rock-salt RbBr (Fm-3m), (110) surface, 9.9 Å film by r2SCAN => surface energy σ 0.23 J/m²